[HSE06] an O vacancy in amorphous Ga-Zn oxide (Ga:Zn = 1:2), 156-atom sample no. 5, Fermi level at the conduction band minimum, against ½O2 (remark: a learned potential made the glass; not checked against measurements): lowest formation energy plus long-range migration barrier (charge +2) = 4.86 eV
[rev-vdW-DF2] surface reaction WO₂Cl₂(ads) + SiCl₃(ads) → WO₂Cl(ads) + SiCl₄(ads) on Si-terminated tetragonal WSi₂(112) (remark: this method puts whole depositions too far uphill): reaction energy (each species adsorbed separately) = 0.67 eV
[ωB97M-V/SMD//B3LYP-D4 with no outer waters] aqueous [Si(C2HO4)(OH)3(H2O)], trigonal bipyramidal, singlet, ligand bound by 1 carboxyl O, protonated at carboxyl O; ligand, in any protonation state: oxalate: intrinsic atomic orbital charge on Si = 1.90 e, intrinsic atomic orbital charge on the oxalate ligand = -0.61 e, mean intrinsic atomic orbital charge per hydroxide ligand = -0.50 e, intrinsic atomic orbital charge on the water ligand = 0.22 e, intrinsic atomic orbital charge on the most positive H = 0.450 e
[transition-state theory on optB88-vdW//r2SCAN+rVV10 (no better than guessing on published processes)] uncovered TiN(100) compared with amorphous SiO₂ having an OH density of 4.1 nm⁻², initial uptake of MoCl5 after the inhibitor acetylacetone (enol) (100 Pa; a layer with a one-molecule gap in each cell wherever it stays), precursor pressure at the surface 10 Pa (remark: r2SCAN+rVV10 missed its lab check on sticking probabilities; first steps on ideal surfaces, not a film's selectivity; one patch of a glass that a learned potential made; the slab has a lower form; this approach missed its lab check on selectivity; uptake on SiO2 may be too low; uptake on TiN(100) may be too high): log10 of the uptake rate on TiN(100) over that on SiO2 (250 °C) = 0.0, log10 of the uptake rate on TiN(100) over that on SiO2 (400 °C) = 0.4, log10 of the uptake rate on TiN(100) over that on SiO2 (550 °C) = 1.0
[r2SCAN+rVV10] (111) face of silicon in which each topmost atom carries one OH, surface O atom (bonded to H and Si; level with the surface's top heavy atom; one of 9 alike) (remark: an idealized termination): bond length O-H = 0.96 Å, bond length O-Si = 1.67 Å
[r2SCAN-D4//ωB97X-D3(BJ)] gaseous HfCp(OH)2, name: (cyclopentadienyl)dihydroxohafnium (remark: not checked against measurements): vertical ionization energy = 6.05 eV, adiabatic ionization energy = 5.95 eV, adiabatic electron affinity = 0.06 eV, anion vertical detachment energy = 0.55 eV
[r²SCAN] a-Ga-Zn-O (cation ratio Ga:Zn = 5:1), O atom (neighbours Ga at 1.80 Å (which has 3 O), Ga at 2.04 Å (5 O), Ga at 2.09 Å (5 O); 2.95 Å from the defect) at an O vacancy (charge +1; the missing O was bonded to 3 Ga and 1 Zn; nearest metals Ga at 1.6 Å, Ga at 1.9 Å, Zn at 2.6 Å, Ga at 2.8 Å and Ga at 3.6 Å) (remark: not checked against measurements; a learned potential made the glass; this form is never the stable one in HSE06): isotropic ¹⁷O hyperfine coupling = -36.3 MHz, principal ¹⁷O hyperfine value (smallest in size) = -13.3 MHz, principal ¹⁷O hyperfine value (middle in size) = -14.2 MHz, principal ¹⁷O hyperfine value (largest in size) = -81.4 MHz
[HSE06 (partly with r2SCAN force constants) + T-matrix and Boltzmann transport] m-hafnium oxide, point defect C(O), O_3c site, defect charge -2, scattering by carriers omitted, directional average (remark: the same calculation in r2SCAN missed its lab check on dopants that give free carriers; the defect's scattering is probably a little low; the host's anharmonic force constants fit less well than usual): lattice thermal conductivity at 300 K (1e17 defects/cm³) = 13.1 W/(m K), lattice thermal conductivity at 300 K (1e18 defects/cm³) = 13.0 W/(m K), lattice thermal conductivity at 300 K (1e19 defects/cm³) = 12.7 W/(m K), lattice thermal conductivity at 300 K (1e20 defects/cm³) = 10.9 W/(m K), lattice thermal conductivity at 300 K (1e21 defects/cm³) = 6.40 W/(m K)